{"formula": "α-GaN", "case": "interstitial titanium (Ti(i)), charge +1, spin 3/2, about C3v symmetry, nucleus: Ga with 4 N at 1.94 to 1.95 Å, 5.63 Å from the atom with the most spin, mean of 3 alike", "xc": "PBEsol on HSE06 geometries", "remark": "the ground state is unsure", "quadrupole coupling eQVzz/h of ⁶⁹Ga [MHz]": 2.58, "net spin on the atom (in its Voronoi cell) [electrons]": 0.003}